Simulation summary

We ran r²SCAN, against HSE06's band edges on interstitial H in Be4Si4SbAs7 in P1 and found that its donor level below the CBM is 0.87 eV, its energy of the defect's acceptor level (E_VBM = 0) is 0.42 eV, its deepest defect level measured from the nearest band edge is 0.42 eV and its defect formation energy of interstitial hydrogen in the +1 charge state for E_F at the top of the valence band is 1.54 eV.
When interstitial Li in LaBiMgTiO6 in R3 is calculated with r²SCAN, against HSE06's band edges, the donor level below the CBM is 0.73 eV and the deepest defect level measured from the nearest band edge is 0.73 eV.
We ran r²SCAN+rVV10, against HSE06's band edges on H_i in orthorhombic CuHgBe2GaTe5 in No. 20 and found that its donor level below the CBM is 0.96 eV, its energy of the defect's acceptor level (E_VBM = 0) is 0.52 eV, its deepest defect level measured from the nearest band edge is 0.52 eV and its defect formation energy of interstitial hydrogen in the +1 charge state for E_F at the top of the valence band is 1.43 eV.
We ran r²SCAN, against HSE06's band edges on H_i in orthorhombic BeSi3O7 in No. 39 and found that its donor level below the CBM is 2.79 eV, its energy of the defect's acceptor level (E_VBM = 0) is 4.80 eV, its deepest defect level measured from the nearest band edge is 2.79 eV and its formation energy of H_i⁺ at the VBM relative to H2 gas is -2.13 eV.
We ran r²SCAN, against HSE06's band edges on interstitial H in antiperovskite Ca3SnO in Pm-3m and found that its donor level below the CBM is 0.20 eV, its deepest defect level measured from the nearest band edge is 0.17 eV, its energy of the defect's acceptor level (E_VBM = 0) is 0.17 eV and its defect formation energy of interstitial hydrogen in the +1 charge state for E_F at the top of the valence band is 1.31 eV.
When N_O in rhombohedral GaSbO3 in No. 148 is calculated with r²SCAN+rVV10, against HSE06's band edges, the donor level below the CBM is 3.73 eV, the energy of the defect's acceptor level (E_VBM = 0) is 1.63 eV and the depth of the deepest nitrogen defect level is 1.63 eV.
We ran r²SCAN, against HSE06's band edges on P_S in orthorhombic NaLi2AlS3 in No. 62 and found that its donor level below the CBM is 3.30 eV, its energy of the defect's acceptor level (E_VBM = 0) is 1.95 eV, its deepest defect level measured from the nearest band edge is 1.95 eV, its acceptor-related emission peak energy is 1.97 eV and its classical capture barrier is 1.37 eV.
We ran r²SCAN, against HSE06's band edges on H_i in monoclinic LiCuZnTe2 in No. 8 and found that its donor level below the CBM is 1.17 eV, its energy of the defect's acceptor level (E_VBM = 0) is 0.42 eV, its deepest defect level measured from the nearest band edge is 0.42 eV and its formation energy of H_i⁺ at the VBM relative to H2 gas is 1.33 eV.